First-principles data

When Si-site Mo at the C core of the vacancy-type Frank partial dislocation in SiC (#186) (4H polytype, b = 1/4[0001], ξ along ⟨11-20⟩, faulted (0001) plane, lowest-energy core among those searched, 12.3 Å line length per defect) is calculated with r2SCAN meta-GGA, the nearest-neighbor distance of Mo in bulk, q = 0 is 2.03 angstrom, the Löwdin partial charge of Mo in the bulk for the 0 charge state is 0.96 e, the Hirshfeld moment on the Mo atom in the bulk crystal (q = 0) is 1.46 μ_B and the ΔV_rel (bulk, q = 0) is 7.7 Å³.